* ZrSb2 (Pnma), (210) surface: DFT (r2SCAN) surface energy 0.75 J m⁻²
* (0 0 1)-oriented NaTa3N5 surface (Cmcm): DFT (r2SCAN) surface energy 1.30 J m⁻²
* (1 0 -2)-oriented Rb2Cd2O3 surface (P2_1/c): DFT (r2SCAN) surface energy 0.48 J m⁻²
* (0 0 1)-oriented Ag2CuSbS4 surface (I-42m): r²SCAN+rVV10 surface energy 0.52 J m⁻²
* NbSeS (P-3m1), (0001) surface: r²SCAN+D4 surface energy 0.14 J m⁻²
* (1 5 1)-oriented Zr2Al3 surface (Fdd2): r²SCAN+rVV10 surface energy 2.00 J m⁻²
* Cd2TeSe (I-42d), (103) surface: DFT (r2SCAN) surface energy 0.45 J m⁻²
* (0 0 1)-oriented CaAg16Mg7Ge8O32 surface (I-4): DFT (r2SCAN) surface energy 1.08 J m⁻²
* (10-17)-oriented TlScTe2 surface (R-3m): DFT (r2SCAN) surface energy 0.27 J m⁻²
* (1 0 1)-oriented W11Al4 surface (P-1): DFT (r2SCAN) surface energy 3.08 J m⁻²
* (21-32)-oriented Sc3Tc surface (P6_3/mmc): r²SCAN+rVV10 (remark: perhaps lowered by a distortion) surface energy 1.37 J m⁻²
* (0 0 1)-oriented ScPtCd surface (Cmcm): DFT (r2SCAN) surface energy 1.19 J m⁻²
* (0 1 0)-oriented ordered In0.75Al0.25N surface (Cm): r²SCAN+rVV10 surface energy 1.74 J m⁻²
* (1 1 0)-oriented Cs8Hg7CrH8F48 surface (Cm): DFT (r2SCAN) surface energy 0.19 J m⁻²
* (2 1 1)-oriented niobium surface (Im-3m): r²SCAN+rVV10 surface energy 2.82 J m⁻² [observed: Nb (Im-3m): mean surface energy = 2.1 J/m² (high temperature, near melting point)]
* (0 2 1)-oriented Mn2Ir surface (Cmcm): DFT (r2SCAN) surface energy 2.05 J m⁻²
* (1 0 0)-oriented Mn9Ga7 surface (P4mm): DFT (r2SCAN) surface energy 1.54 J m⁻²
* (11-20)-oriented Y2Cu17 surface (R-3m): DFT (r2SCAN) surface energy 1.50 J m⁻²
* (1 0 5)-oriented Cu2MgO4 surface (I4_1/amd): r²SCAN+U (remark: may be polar) surface energy 1.04 J m⁻²
* (1 3 0)-oriented TiFe5 surface (Cmmm): DFT (r2SCAN) surface energy 2.53 J m⁻²
* Cd2B2O5 (P-1), (10-1) surface: DFT (r2SCAN) surface energy 0.61 J m⁻²
* (11-20)-oriented MnCoGe surface (P6_3mc): DFT (r2SCAN) (remark: perhaps lowered by a distortion) surface energy 1.57 J m⁻²
* (0 1 3)-oriented Sr2AgZn surface (Amm2): DFT (r2SCAN) surface energy 0.54 J m⁻²
* (1 0 0)-oriented TbFe4Al8 surface (I4/mmm): DFT (r2SCAN) surface energy 1.64 J m⁻²
* (1 1 0)-oriented Hf5OsSb2 surface (I4/mcm): DFT (r2SCAN) surface energy 1.27 J m⁻²
* (1 1 1)-oriented TaNb6Au surface (Pm-3): DFT (r2SCAN) surface energy 2.42 J m⁻²
* (1 0 0)-oriented Sc2O surface (I4_1/amd): DFT (r2SCAN) surface energy 1.29 J m⁻²
* pyrochlore La2Ti2O7 (Fd-3m), (211) surface: r²SCAN+rVV10 surface energy 1.64 J m⁻²
* (2 1 1)-oriented Nd3Fe3Sc2O12 surface (Ia-3d): r²SCAN+U (remark: may be polar) surface energy 1.64 J m⁻²
* (0 4 1)-oriented Ca5In2Sb6 surface (Pbam): DFT (r2SCAN) surface energy 0.57 J m⁻²
* (01-11)-oriented NaSr17Cu18P18 surface (P-3m1): DFT (r2SCAN) surface energy 1.00 J m⁻²
* (0001)-oriented Li7NbO6 surface (R3): DFT (r2SCAN) surface energy 0.63 J m⁻²